transition-state theory on rev-vdW-DF2//r²SCAN+rVV10 (no better than guessing on published processes) run on bare Mo(110) versus amorphous SiO2 with 4.1 OH per nm², initial uptake of bis(ethylbenzene)molybdenum after the inhibitor bis(dimethylamino)dimethylsilane (100 Pa; a layer with a one-molecule gap in each cell wherever it stays), precursor at 10 Pa (remark: this method missed its lab check on sticking probabilities; first steps on ideal surfaces, not a film's selectivity; one patch of a glass that a learned potential made; the slab has a lower form; this approach missed its lab check on selectivity; uptake on Mo(110) may be too high; uptake on SiO2 is rough) finished: log10(R_Mo(110)/R_SiO₂) for uptake at 150 °C = 27.4, log10(R_Mo(110)/R_SiO₂) for uptake at 250 °C = 23.2